Computed values

According to r²SCAN+U, triclinic Co₂Mn₃O₂₄P₆Sn [P1, No. 1] has a valence band effective density of states Nv at 300 K of 9.1e+19 cm^-3, an E(VB) − E(VB−1) in the spin channel of the valence-band maximum of 0.20 eV and an energy spacing ΔE between the α- and β-spin valence-band tops of 1.04 eV.
According to DFT-r2SCAN, La5Sn2Si [Pbam] (remark: metallic, and in good metals electrons carry most of the heat) has a B/G of 1.97, a longitudinal speed of sound of 3.68 km s⁻¹, a transverse elastic wave velocity vt of 2.02 km s⁻¹, a mean sound velocity vm of 2.26 km s⁻¹, a Debye temperature θD of 209 K and a minimum lattice thermal conductivity of 0.41 W/(m K).
At the DFT-r2SCAN level, the Mössbauer hyperfine parameters of 119Sn in monoclinic Ag₃S₆SnY₂ [C2/m, No. 12] shows a Sn isomer shift relative to CaSnO₃ or SnO₂ of 2.85 mm/s, a quadrupolar splitting for Sn of -0.13 mm/s, a main component Vzz of the EFG tensor at Sn of 1.56 ×10²¹ V/m² and an electric field gradient asymmetry η at the tin nucleus of 0.17.
According to r²SCAN+U+rVV10, monoclinic Ni(H₂PO₄)₂·2H₂O [P2₁/c, No. 14] has a theoretical smallest valence-to-conduction band separation at the same k-point of 4.83 eV.
According to r²SCAN+rVV10, monoclinic Cl₅LiPu [C2/c, No. 15] has an E_hull of 70 meV/atom, an E_coh of 3.77 eV per atom, a ρ of 3.55 g/cm³ and a ΔEf with SOC of -2.086 eV per atom.
At the DFT-r2SCAN level, orthorhombic zirconyl fluoride (ZrOF₂) [Pnna, No. 52] shows an energy offset between the first and second valence bands of 0.00 eV.
At the DFT-r2SCAN level, Ti3PdC [I4/mcm] shows a reflection dip wavelength λ_dip of 580 nm and a R at the reflectance dip of 44 %.
At the DFT-r2SCAN level, RbCuO [I4/mmm] shows a hole eff. mass (c direction) of 2.8 m_0.